DFT results

Q: What does r2SCAN molecular dynamics give for a recoiling Si atom in SiC (silicon carbide) (P63mc, #186) (single 81 eV recoil event, 4H structure, one of the nonequivalent lattice sites, 4-fold coordinated by C, 192-atom simulation cell, T = 0 K, initial velocity along [1 -0.61 -0.39 0.7] at 33° to a nearest-neighbor direction, aimed 0.7 Å wide of the Si atom 3.0 Å ahead)?
A: The time of maximum potential energy is 59.0 fs, the PKA displacement at the potential energy maximum is 2.97 angstrom, the d_min(C–C) reached in the cell is 1.24 angstrom, the C–Si distance of closest approach in the simulation cell is 1.27 angstrom and the d_min(Si–Si) reached in the cell is 1.39 angstrom.